Simulation summary

With harmonic transition-state theory on r²SCAN+rVV10//rev-vdW-DF2, we obtain for the reaction HfI* → Hf* + I* on Si-terminated HfSi(210) (axes b < c < a) (remark: the same calculation in rev-vdW-DF2 missed its lab check on barriers) a log10 of the forward rate constant in s⁻¹ (200 °C) of 0.8, a log10 of the forward rate constant in s⁻¹ (300 °C) of 3.0, a log10 of the forward rate constant in s⁻¹ (400 °C) of 4.6 and a log10 of the backward rate constant in s⁻¹ (300 °C, per site at unit coverages) of 13.1.